DFT results

We ran r²SCAN+rVV10 on C16H17ClO in P-1 and found that its Cl quadrupolar coupling constant CQ (absolute value) is 68.4 MHz and its highest zero-field quadrupole resonance frequency of the Cl nuclei is 34.2 MHz.

We ran r²SCAN+rVV10 on Tl3Y2NpS6 in C2/m and found that its thallium 6s occupation number per atom is 1.9, its DOS-weighted average of E − E_VBM over occupied Tl 6s states is -4.94 eV, its thallium 6p occupation number per atom is 0.9, its yttrium 4d occupation number per atom is 1.7, its neptunium 6d occupation number per atom is 1.9 and its neptunium 5f occupation number per atom is 4.2.